C2H6Hg (P21/c)
functional: HSE06+D3
calculated band gap: 5.3 eV

ordered HgSe₀.₇₅Te₀.₂₅ (R3m, #160), +1% biaxial strain in the (0001) plane
functional: DFT-r2SCAN
calculated band gap: 0.0 eV